Simulation summary

Formula, Symmetry, System, Functional, Result, measured
Hf3W3C5, Cm, -, revPBE, DOS within ~0.4 eV of E_F 0.355 states/eV per atom, -
(11-20) SnCSi surface, P3m1, 5.5-Å-thick slab, DFT (PBEsol), electron work function 4.8 eV, -
(110) alpha-CsCl surface, Pm-3m, 14.4-Å-thick slab, DFT (PBEsol), ⟨d_NN⟩ 3.489 angstrom; slab thickness d between the centres of the outermost atoms 11.44 angstrom; shortest interatomic distance d_min 3.478 angstrom, -
NbV3O8, C2/m, "Ta substituting for Nb, 1 in 4", DFT (PBEsol), a 9.205 angstrom; b lattice parameter 5.762 angstrom; c 4.615 angstrom; average distance from the impurity site to the 6 nearest atoms 1.975 angstrom; volume change per atom 0.075 %, -
Mg4AlSb, R-3m, "(11-20) surface, 7.0 Å film", DFT-LDA, DOS within ~0.2 eV of E_F 0.444 states/eV per atom, -
PtNiGeSi, Pmm2, "(110) surface, 7.1 Å film", DFT (PBEsol), electron work function 5.0 eV, -
(110) CsCl-type ScAg surface, -, 9.7-Å-thick slab, DFT (PBEsol), DOS within ~0.2 eV of E_F 1.094 states/eV per atom, -
EuSe, Fm-3m, -, PW91, magnetic moment 3.5 μ_B/atom, "saturation moment per atom 3.35 μB (NaCl type, 0 K, ferromagnetic state in applied field)"